{"compound": "non-crystalline Si3N4 with 4.3 surface NH2 and 4.3 surface NH per square nanometer", "system": "reaction N-[C4H8O]* + Hf(NEtMe)4 → N-Hf(NEtMe)3* + [C4H8O]NEtMe* (Hf(NEtMe)4 = tetrakis(ethylmethylamido)hafnium) at a full inhibitor layer of butanal (bound by butanal → C4H8O*; 0.9 per nm²), 1.16 nm² supercell, gas pressure 10 Pa", "method": "transition-state theory on HSE06-D3(BJ)//r2SCAN+rVV10", "remark": "not checked against measurements; an unconfirmed saddle; crowded by its periodic images; its edge-sharing tetrahedra may be unusually reactive; one patch of a glass that a learned potential made; the product can fall back, so it assumes a further step that takes 1 s; the slab has a lower form; with estimated vibrations", "log10 of the net rate per site in s⁻¹, ignoring competing reactions (150 °C)": -24.1, "log10 of the net rate per site in s⁻¹, ignoring competing reactions (250 °C)": -20.5, "log10 of the net rate per site in s⁻¹, ignoring competing reactions (350 °C)": -18.1}
{"compound": "(0001) facet of LaF3", "system": "reaction La(Me2amd)2* + F* + H(Me2amd)(g) → La(Me2amd)3* + HF(g) (Me2amd = N,N'-dimethylacetamidinate) at a top La atom (originally bonded to 9 F), A = 1.33 nm² per surface cell", "method": "rev-vdW-DF2//r2SCAN+rVV10", "remark": "not checked against measurements; a state may be metastable; crowded by its periodic images", "reaction energy of the ligand's uptake [eV]": 2.06}
{"compound": "gaseous SO2Cl⁺", "system": "singlet, cation of: chlorodioxosulfur", "method": "ωB97X-D3(BJ)", "Hirshfeld charge on the S atom [e]": 0.76, "Hirshfeld charge on each O atom [e]": -0.05, "Hirshfeld charge on the Cl atom [e]": 0.35}
{"compound": "Σ33 (714)[11-2] symmetric tilt grain boundary in CsCl-type RhAl", "method": "PBEsol + Landauer transport", "remark": "the same calculation in r2SCAN missed its lab check on pure metals' clean boundaries", "specific resistance [fΩ m²]": 3.51, "mean electron reflection probability [%]": 60.7, "Landauer conductance per area [×10¹⁵ S/m²]": 0.1729}